Formula  Symmetry  Case  Method  Result
CsO$_4$I  F-43m  -  DFT-LDA  electron effective mass m* 0.42 mₑ
Zr$_4$CO  P2/m  -  MACE-MPA-0 (machine-learned potential)  formation energy -1.25 eV atom⁻¹
Ti$_2$Co  I4/mcm  -  DFT (PBEsol)  N(E) within ~0.2 eV of E$_F$ 1.363 states/eV per atom
GdTaO4  P2/c  -1% biaxial strain in the (001) plane  r2SCAN meta-GGA  maximum local spin moment 6.928 Bohr magnetons; strain-induced change in total energy 2.207 meV atom⁻¹; average of the two in-plane principal stresses (tension taken as positive) -2.850 GPa